First-principles data

Crystal & Symmetry & System & Functional & Result & measured \\
\hline
Li2Pt2Sn & P-3m1 & - & r²SCAN+rVV10 & formation energy from the elements -0.5 eV per atom & - \\
Bi$_{2}$W$_{3}$O$_{12}$ (bismuth tungsten oxide) & P2$_{1}$/c & gap: HSE06, wavelength: 589, thickness: 500 & an independent-particle absorption spectrum (r²SCAN, shifted to HSE06's gap) & calculated energy of the absorption threshold above the fundamental gap 0.06 eV; refractive index at 589 nm 2.24; refractive-index anisotropy at 589 nm 0.076 & - \\
L12 Cu3Al & Pm-3m & - & r2SCAN meta-GGA & mass density 7.48 g/cm3; decomposition energy (negative if stable) 11 meV atom⁻¹; E$_{coh}$ 4.01 eV per atom; Fermi-level density of states 0.28 per eV per atom & - \\
MoSe$_{2}$ (molybdenum selenide) & R3m & - & a model fitted to full electron-phonon transport (PBEsol, on bands fitted to HSE06's) & optimal orientation-averaged p-type S²σ from a model fitted to full e-ph matrix elements 21 μW/(cm K²) & - \\
Ca4CdSe5 & R3m & (11-20) surface & r2SCAN meta-GGA & VBM depth below vacuum 5.2 eV & - \\
BaRhBi2 & Cmcm & - & r2SCAN meta-GGA & formation energy from the elements -0.7 eV per atom & - \\
intermetallic BaPd$_{3}$Au$_{2}$ & P6/mmm & - & r2SCAN meta-GGA & bulk modulus B$_{0}$ 105 GPa & - \\
Hg$_{2}$CdSe$_{3}$ (mercury cadmium selenide) & Imm2 & - & HSE06 hybrid DFT & calculated bandgap 0.3 eV & - \\
ZrVO$_{4}$ (zirconium vanadium oxide) & C2/m & - & r²SCAN+U & formation energy from the elements -3.1 eV per atom & - \\
monoclinic Li$_{2}$CO$_{3}$ & - & - & optB86b-vdW & mass density 2.10 g/cm3; decomposition energy (negative if stable) -226 meV atom⁻¹ & density = 2.11 g/cm³ (273 K) \\
Ag$_{3}$Bi$_{4}$O$_{12}$ (silver bismuth oxide) & Im$\bar{3}$ & (110) slab & r²SCAN+rVV10 & specific surface energy 1.0 J m-2 & - \\
TaI$_{4}$ (tantalum iodide) & C2/m & - & r²SCAN+rVV10 & κ$_{L}$ along the highest-κ direction at 300 K (r2SCAN, BTE) 3.39 W/(m·K) & - \\